When P replacing O (P_O) in Cu₆ZnO₈ (I4/mmm, no. 139) (1 in 16) is calculated with r2SCAN, the length of lattice vector c is 9.176 angstrom, the average bond length at the dopant site (3 nearest neighbors) is 2.140 angstrom and the ΔV_atom/V_atom is 4.243 %.